Calculated properties

According to r2SCAN+rVV10 shifted to the HSE06 gap, RbSiS₃ (space group #2) has a n (λ = 589 nm, E at 6° to c) of 2.04, a principal refractive index at 589 nm (22° from b) of 2.20 and a RI at 589 nm (vibration direction 48° from a) of 2.50.